{"compound": "ZnGaAlO4", "space_group": "I-4", "method": "HSE06", "E_form [eV/atom]": -2.2}
{"compound": "MgRhPtAl", "space_group": "F-43m", "method": "r²SCAN+SOC", "density of states N(E) averaged over approximately E_F ± 0.2 eV [states/eV per atom]": 0.433, "Fermi velocity averaged over the Fermi surface [10⁵ m/s]": 4.666}
{"compound": "LiYTe2", "space_group": "I41/amd", "method": "LAK", "calculated bandgap energy [eV]": 1.4}
{"compound": "Mg4PtPdGe2", "space_group": "P-6m2", "method": "r²SCAN+SOC", "V/N [Å^3/atom]": 18}
{"compound": "Ti2Rh2BiAs", "space_group": "P-4m2", "method": "HSEsol", "V/N [Å^3/atom]": 18}
{"compound": "MoC", "space_group": "Cmcm", "system": "in the unit cell of MoB", "method": "r2SCAN", "density of states N(E) averaged over approximately E_F ± 0.2 eV [states/eV per atom]": 0.448, "Fermi velocity averaged over the Fermi surface [10⁵ m/s]": 5.604}
{"compound": "NaCuGa2O4", "space_group": "P-6m2", "method": "mBEEF", "calculated bandgap energy [eV]": 0.0}
{"compound": "NbMnGa", "space_group": "I4mm", "method": "RPA@r²SCAN", "remark": "doubtful: it includes the strain energy of another functional's geometry", "E_form [eV/atom]": -0.2}
{"compound": "LaPtNiZn", "space_group": "R3m", "method": "PBEsol", "in-plane ρλ product [10⁻¹⁶ Ω m²]": 12.91, "ρ_0 × λ (∥ c) [10⁻¹⁶ Ω m²]": 22.38}
{"compound": "InGaB3P5", "space_group": "Cm", "method": "MACE-MPA-0 (machine-learned potential)", "bulk modulus K [GPa]": 94}
{"compound": "CuPt-ordered Ga0.5Al0.5As", "space_group": "R3m", "system": "at 2 gigapascals", "method": "HSE06", "calculated E_g (direct) [eV]": 1.913}
{"compound": "AlHfZn4", "space_group": "P6/mmm", "method": "LDA", "E_form [eV/atom]": -0.2}
{"compound": "ordered AlSb0.75As0.25", "space_group": "R-3m", "method": "LDA", "remark": "doubtful: it includes the strain energy of another functional's geometry", "E_form [eV/atom]": 0.0}
{"compound": "ordered HgSe0.75Te0.25", "space_group": "R3m", "system": "+1.2% isotropic strain within the (11-20) plane", "method": "Stillinger-Weber (force field)", "remark": "without LO-TO splitting", "highest Γ-point phonon frequency [cm^-1]": 210}
{"compound": "P2SSe2", "space_group": "R-3m", "method": "rVV10", "Voigt–Reuss–Hill shear modulus [GPa]": 28.28, "modulus of elasticity (Hill average) [GPa]": 69.90, "C11 [GPa]": 130.5, "C12 [GPa]": 25.15, "C13 [GPa]": 20.40}
{"compound": "BeZn3S3Se", "space_group": "R3m", "method": "PBEsol", "C13 [GPa]": 45.27, "C33 [GPa]": 156.6, "C44 [GPa]": 31.01, "Poisson's ratio ν_H in the Hill approximation": 0.300, "v_L (polycrystal) [km s⁻¹]": 5.447, "polycrystalline shear wave velocity [km s⁻¹]": 2.911}
{"compound": "K3RbAg2Bi2", "space_group": "Pm", "method": "HSE06", "calculated bandgap energy [eV]": 1.2}
{"compound": "ordered Zr2Si0.5Sn0.5", "space_group": "I422", "method": "LDA", "remark": "doubtful: it includes the strain energy of another functional's geometry", "E_form [eV/atom]": -0.6}
{"compound": "Rb2NaInF6", "space_group": "I4/m", "system": "+3.6% biaxial strain in the (110) plane", "method": "r2SCAN", "remark": "without LO-TO splitting", "highest Γ-point phonon frequency [cm^-1]": 501}
{"compound": "ScTiP2", "space_group": "R-3m", "system": "at 15 gigapascals", "method": "r2SCAN", "density of states N(E) averaged over approximately E_F ± 0.2 eV [states/eV per atom]": 0.443, "Fermi velocity averaged over the Fermi surface [10⁵ m/s]": 5.014}
{"compound": "LiInTe2", "space_group": "P-3m1", "system": "at 4 GPa", "method": "PBEsol", "remark": "doubtful: the gap is so narrow that the bands may be crossed or inverted", "calculated E_g (direct) [eV]": 1.002, "experiment": "LiInTe2 (tetragonal, I-42d) at ambient pressure: band gap = 1.5 eV (direct)"}
{"compound": "BaZn3In", "space_group": "I4mm", "method": "PBEsol", "C33 [GPa]": 58.69, "C44 [GPa]": 18.54, "Poisson's ratio ν_H in the Hill approximation": 0.342, "v_L (polycrystal) [km s⁻¹]": 3.332, "polycrystalline shear wave velocity [km s⁻¹]": 1.632, "Debye temperature Θ_D from the average sound velocity [K]": 191.9}
{"compound": "Au3PS4", "space_group": "P-43m", "method": "HSE06", "remark": "doubtful", "calculated bandgap energy [eV]": 0.3}
{"compound": "Ti4Al3", "space_group": "I4/mmm", "method": "PET-OMat-S (machine-learned potential)", "Voigt–Reuss–Hill shear modulus [GPa]": 35.20, "modulus of elasticity (Hill average) [GPa]": 94.55, "C11 [GPa]": 171.5, "C12 [GPa]": 41.66, "C13 [GPa]": 89.79, "C33 [GPa]": 118.0}